MoSi2-type Au$_{2}$Al (I4/mmm) by GGA-PBEsol → bulk modulus K 155 GPa
Li$_{3}$Sn (Fm$\bar{3}$m), H$_{i}$ by r²SCAN → interstitial hydrogen binding energy -0.22 eV, effective volume of one added hydrogen atom 7.0 Å³, M$_{tot}$(host cell + one H atom) − M$_{tot}$(host cell) 0.00 Bohr magnetons
Ti16Os16Ir16Ga15Ge (Cm) by r²SCAN (remark: the magnetic order is undecided) → maximum local magnetic moment 0.23 Bohr magnetons, saturation magnetic polarisation J$_{s}$ 0.01 T, magnitude of the spin polarisation P at the Fermi energy 52 %
Cd3BeTe4 (P-43m), neutral Te vacancy, Te-rich by r2SCAN+rVV10 → formation energy E$_{f}$ 2.4 eV
BaCa$_{4}$Si$_{2}$N$_{6}$ (C2/c) by an estimate of Ce³⁺'s light (r2SCAN+U ΔSCF and a learned potential's force constants) → estimated ΔE$_{Stokes}$(Ce³⁺) 0.66 eV, predicted full width at half maximum of each of the two Ce³⁺ emission sub-bands at 300 K 333 meV
antiperovskite Na$_{3}$OI by r²SCAN → E$_{form}$ -1.4 eV/atom
LiPaO$_{3}$(021) surface (C222$_{1}$), differently terminated by r2SCAN+rVV10 → surface energy 0.8 J m⁻²
La2MgSiO6 (R-3) by HSEsol → E$_{form}$ -3.4 eV/atom
MgHf4MoN6 (C2/m), (131) surface by r²SCAN → surface energy 1.6 J m⁻²
TaNb$_{5}$BiTe (Pmm2) by r²SCAN → D$_{calc}$ 10.89 g cm⁻³, signed distance to the hull of all other phases (positive above) 68 meV per atom, energy of cohesion 5.66 eV/atom, electronic density of states at the Fermi level N(E$_{F}$) 0.42 per eV per atom
LiMgTiSbO$_{6}$ (R3) by r²SCAN → D$_{calc}$ 4.62 g cm⁻³, signed distance to the hull of all other phases (positive above) 28 meV per atom, energy of cohesion 5.28 eV/atom
B1 InAs(311) surface by r²SCAN → work function φ 4.8 eV; vs experiment: InAs (zincblende, F-43m): work function = 4.55 eV